crystal	symmetry	case	functional	vacuum work function [eV]
WMo4Si3	No. 140	(101) surface, 8.7 Å thick layer	MVS	4.43